Computed values

[r²SCAN+rVV10] InGeTe3 [P-31m]: average QTAIM atomic volume of In = 20.3 Å3, average QTAIM atomic volume of Ge = 19.8 Å3, average QTAIM atomic volume of Te = 39.8 Å3